Calculated properties

DFT (PBE) predicts that Mg2CdZnO4 (space group P3m1) (P3m1 order with 30% unlike pairs) has an energy relative to the P3m1 order with 40% unlike pairs of 0.269 meV/atom.

PET-OMAD-S (machine-learned potential) gives trigonal Sn$_{2}$S$_{2}$SeTe (space group P3m1, no. 156) (P3m1 chemical order, 10% hetero-pairs) (remark: doubtful: it includes the strain energy of another functional's geometry) an energy relative to the P3m1 order with 40% unlike pairs of -1.201 meV/atom.

PET-MAD-S 1.6 (machine-learned potential) gives trigonal Cd$_{4}$SSe$_{2}$Te (space group P3m1, no. 156) (P3m1 chemical order, 20% hetero-pairs) an energy relative to the P3m1 order with 40% unlike pairs of 0.672 meV/atom.

MACE-MPA-0+D3(BJ) (machine-learned potential) predicts that In2GaAlN4 (space group P3m1) (P3m1 order with 10% unlike pairs) has an energy relative to the P3m1 order with 40% unlike pairs of 10.10 meV/atom.

DFT (PBEsol) gives trigonal Zn$_{2}$CdMgO$_{4}$ (space group P3m1, no. 156) (P3m1 chemical order, 20% hetero-pairs) an energy relative to the P3m1 order with 40% unlike pairs of 0.026 meV/atom.

PET-MAD-S 1.6+D3(BJ) (machine-learned potential) predicts that Hg2MgZnS4 (space group P3m1) (P3m1 order with 30% unlike pairs) has an energy relative to the P3m1 order with 40% unlike pairs of 0.313 meV/atom.

PET-OMat-S (machine-learned potential) predicts that Sc2InGaN4 (space group P3m1) (P3m1 order with 30% unlike pairs) has an energy relative to the P3m1 order with 40% unlike pairs of -1.720 meV/atom.

HSEsol predicts that trigonal AlY$_{2}$InN$_{4}$ (space group P3m1, no. 156) (P3m1 chemical order, 10% hetero-pairs) (remark: doubtful: it includes the strain energy of another functional's geometry) has an energy relative to the P3m1 order with 40% unlike pairs of -10.45 meV/atom.

DFT-LDA gives hexagonal ordered GaTe$_{0.5}$Se$_{0.5}$ (space group P$\bar{6}$m2, no. 187) (P$\bar{6}$m2 chemical order, 35% hetero-pairs) (remark: doubtful: it includes the strain energy of another functional's geometry) an energy relative to the P3m1 order with 40% unlike pairs of 0.411 meV/atom.

AM05 gives trigonal Mo$_{2}$NbTaC$_{2}$ (space group P3m1, no. 156) (P3m1 chemical order, 20% hetero-pairs) (remark: doubtful: it includes the strain energy of another functional's geometry) an energy relative to the P3m1 order with 40% unlike pairs of 18.64 meV/atom.

PET-OMat-S+D3(BJ) (machine-learned potential) predicts that Janus SnSSe (P3m1 chemical order, 50% hetero-pairs) has an energy relative to the P3m1 order with 40% unlike pairs of 1.204 meV/atom.

MACE-MPA-0 (machine-learned potential) predicts that trigonal NbTaC (space group P3m1, no. 156) (P3m1 chemical order, 10% hetero-pairs) has an energy relative to the P3m1 order with 40% unlike pairs of 2.136 meV/atom.

DFT (PBEsol) predicts that trigonal Cd$_{4}$S$_{2}$SeTe (space group P3m1, no. 156) (P3m1 chemical order, 10% hetero-pairs) has an energy relative to the P3m1 order with 40% unlike pairs of -2.755 meV/atom.